DFT results

optB88-vdW//rev-vdW-DF2 predicts that the splitting of surface-bound TaF<sub>5</sub> into adsorbed TaF<sub>4</sub> and one fluorine adatom on the aluminum-terminated (110) face of Al<sub>3</sub>Ta precovered with 2.9 iodine atoms per square nanometer (surface cell area 1.4 nm²) (remark: the same calculation in rev-vdW-DF2 missed its lab check on clean surfaces' barriers) has a reverse reaction barrier with respect to separately adsorbed products of 0.19 eV, a transition-state energy relative to the gas-phase reactant of -2.15 eV and a ΔE<sub>a</sub>,app (covered − clean), with gas-phase reference states of 0.07 eV.